DFT results

According to HISS, Ga_Al point defect close to the interface of amorphous Al<sub>2</sub>O<sub>3</sub> on amorphous InGaZn<sub>4</sub>O<sub>7</sub> (2.0 Å into the amorphous Al2O3 from interface 1, at a site bonded to 4 O) (remark: one site in one model; shallow levels aren't counted) has a Fermi-level-independent charge state in the band gap of amorphous InGaZn<sub>4</sub>O<sub>7</sub> of 0.00 e. At the r²SCAN level, an O vacancy with 2 Al in place of 2 Hf beside it near the interface of amorphous HfO2 on amorphous InGaZn4O7 (0.2 Å into the amorphous HfO2 from interface 1) (remark: one site in one model; shallow levels aren't counted; includes a wider rearrangement of the stack) shows a Fermi-level-independent charge state in the band gap of amorphous InGaZn<sub>4</sub>O<sub>7</sub> of 0.00 e.